r2SCAN+D3(BJ) predicts that an ultrathin sheet of monoclinic TiHf3S5Se3 in Cm, no. 8 (1L) has a calculated minimum vertical band gap of 0.795 eV.

SevenNet-l3i5 (machine-learned potential) gives tetragonal ZnLaCa in I4mm, no. 107 an isotropic shear modulus μ (Hill approximation) of 10.04 GPa, a Young's modulus (Voigt–Reuss–Hill average) of 26.18 GPa, a stiffness matrix element C11 of 43.20 GPa, a stiffness matrix element C12 of 20.49 GPa, a stiffness matrix element C13 of 18.09 GPa and a stiffness matrix element C33 of 20.19 GPa.

r2SCAN gives a Zn atom occupying a Mn lattice site in L12 Ni3Mn (site fraction 1/8) a substitution energy of 0.44 eV.

MACE-MPA-0 (machine-learned potential) predicts that orthorhombic Y3GdC8 in Immm, no. 71 has an isotropic shear modulus μ (Hill approximation) of 39.70 GPa, a Young's modulus (Voigt–Reuss–Hill average) of 106.4 GPa, a highest zone-center phonon frequency of the computed cell of 1649 1/cm, an YC2–GdC2 mixing energy (I4/mmm endmembers as reference) of 2.115 meV atom⁻¹, a ν (Hill average) of 0.340 and a polycrystalline longitudinal elastic wave velocity v_l of 5.671 km/s.

PBEsol gives tetragonal RuSr2LiO6 in I4/m, no. 87 (remark: doubtful) a lowest Γ-point phonon frequency excluding acoustic modes (imaginary reported as negative) of 61.94 1/cm.

HSE06 gives the (010) surface of Bi2S2Se in Immm (11.1 Å film) an IP of 5.59 eV.

HSE06 gives a (100)-oriented tetragonal NaBGeO4 surface in I-4, no. 82 (t_film = 12.1 Å) an E_vac − E_CBM of 3.58 eV.

HSE12s gives the (100) surface of Ni8Sb in I4/mmm (11.3 Å film) (remark: doubtful) an electron work function of 3.91 eV.

PBEsol gives the (010) surface of Sc5BiTe4 in Immm (8.8 Å film) a surface energy γ of 0.44 J/m^2.

HSE06 gives a (100)-oriented tetragonal Pd2Nb surface in I4/mmm, no. 139 (t_film = 5.0 Å) an electron work function of 4.24 eV.

HSE06 gives a (311)-oriented cubic GaSc3 surface in Pm-3m, no. 221 (t_film = 7.8 Å) an electronic density of states near the Fermi level (within about 0.2 eV) of 0.920 states/eV per atom.

PBEsol+SOC gives a (11-20)-oriented hexagonal FeNaH3 surface in P63/mmc, no. 194 (t_film = 5.0 Å) a net magnetic moment μ of 0.35 μ_B/atom.